Task: estimate the r2SCAN with half a core hole result for an O atom (neighbours Ga at 1.84 Å (which has 4 O), Zn at 1.99 Å (5 O), Zn at 1.99 Å (4 O), Zn at 2.11 Å (5 O)) in amorphous Ga-Zn-O with Ga:Zn = 1:5 (defect-free quenched configuration #3, spectral broadening 1 eV, measured ZnO peak used as the energy calibration standard) (remark: such values missed their lab check; a learned potential made the glass).
Answer: rising-edge energy at 0.25 Mb in the O K-edge absorption spectrum 532.47 eV, centre of gravity of the oxygen K-edge X-ray absorption spectrum over 528–548 eV 539.16 eV, O K-edge NEXAFS peak position (1st of 3) 534.9 eV, O K-edge absorption peak energy (2nd of 3 peaks) 537.3 eV and energy of the 3rd of 3 absorption maxima at the oxygen K edge 540.8 eV

Q: What does ωB97M-V/SMD//B3LYP-D4 give for the aqueous cleavage of the Si-F bond of Si(OH)3-F by acid hydrolysis with H3O⁺ (6 further explicit waters, etchant at 1 mol/L, associative path) (remark: this method missed its lab check; the change with temperature is unreliable; probably too high, as the hydronium must stay beside the bond)?
A: The effective activation Gibbs energy at 80 °C (maximum rise above the lowest preceding minimum, reactants included) is 89.6 kJ/mol, the log10 of the Eyring rate constant per bond (s⁻¹) at 80 °C and 1 M etchant is -0.4, the effective activation Gibbs energy at 160 °C (maximum rise above the lowest preceding minimum, reactants included) is 107.9 kJ/mol and the log10 of the Eyring rate constant per bond (s⁻¹) at 160 °C and 1 M etchant is -0.1.

Task: estimate the DD-PBE0 on HSE06 geometries result for the gallium–sulfur complex (Ga_Ge–S_Ge) in Ge-I (at the measured lattice, charge 0, spin 1/2, about C3v symmetry, nucleus: S with 3 Ge at 2.48 to 2.49 Å and 1 Ga at 2.52 Å, part of the defect, 2.48 Å from the atom with the most spin) (remark: the cell is far too small for this state; sensitive to the k-mesh).
Answer: C_Q(³³S) 8.48 MHz and N↑ − N↓ in the atom's Voronoi cell 0.052 electrons

Task: estimate the ωB97M-V//r2SCAN+rVV10 result for the ligand transfer F* + Al(CH3)3 → CH3* + AlF(CH3)2, which hands CH3 to a top Al atom (originally bonded to 2 O and 2 F; already with 2 CH3 in place of as many F) on (0001) surface of fluorinated α-Al2O3, 10.2 F atoms/nm² (surface area of 1.37 nm² per cell) (remark: r2SCAN+rVV10 missed its lab check on barriers; a lower path may exist; the barrier may be largely the molecule's release from another site; the starting surface has a lower form).
Answer: activation energy from the adsorbed state 1.82 eV, transition-state energy relative to the separated reactants 0.70 eV and barrier for the reverse step, starting from the adsorbed products 0.21 eV

Task: estimate the HSE06 on r2SCAN geometries result for an In atom (neighbours O at 2.08, 2.12, 2.12, 2.14, 2.21 and 2.54 Å; nearest metal Zn at 3.20 Å; 4.69 Å from the defect) at an O vacancy holding one H (charge 0; as H on metal; the missing O was bonded to 2 In and 1 Zn; nearest metals In at 2.1 Å, In at 2.2 Å, Zn at 2.8 Å, In at 3.5 Å and Zn at 3.7 Å) in amorphous In-Zn-O with In:Zn = 2:1 (remark: not checked against measurements; a learned potential made the glass; it may ionize in a larger cell; this method's Ga and In couplings were 30 to 70% too small in two measured radicals; the isotropic part lacks core polarization; this form is never the stable one in HSE06).
Answer: A_iso(¹¹⁵In) 63.2 MHz, ¹¹⁵In hyperfine interaction along the principal axis of weakest coupling 61.5 MHz, ¹¹⁵In HFCC (intermediate-magnitude principal component) 61.7 MHz and largest-magnitude principal value of the ¹¹⁵In hyperfine tensor 66.2 MHz

Q: What does harmonic transition-state theory on RPBE//rev-vdW-DF2 give for the reaction Al(CH3)Cl* → AlCl* + CH3* on Al/Cu-terminated η2-CuAl(001) (axes b < c < a)?
A: The log10 k_fwd (s⁻¹) at 200 °C is 5.7, the log10 k_fwd (s⁻¹) at 300 °C is 6.9, the log10 k_fwd (s⁻¹) at 400 °C is 7.8 and the log10 of the reverse rate constant in s⁻¹ at 300 °C, per site at unit coverages is 8.4.

Task: estimate the r2SCAN-D4/SMD//B3LYP-D4 with 12 explicit outer waters result for the aqueous equilibrium [Ru(C3H2O4)(H2O)4] + H2O ⇌ [Ru(C3H2O4)(OH)(H2O)4]⁻ + H⁺ (ligand, in any protonation state: malonate) (remark: the same calculation in ωB97M-V/SMD missed its lab check; the method's mean absolute error on like measurements is 2.6 log units).
Answer: negative base-10 logarithm of the acid dissociation constant at 25 °C 11.3

Task: estimate the optB88-vdW//rev-vdW-DF2 result for the surface reaction CH3OH_ads → CH2OH_ads + H_ads on Mo(110) with 1.7 × 10¹⁴ cm⁻² of preadsorbed C6H6 (in-plane cell area 1.75 nm²) (remark: the same calculation in rev-vdW-DF2 missed its lab check on clean surfaces' barriers; any barrier to entering the layer is left out).
Answer: transition-state level on the energy profile, with the gas-phase reactant as zero -0.05 eV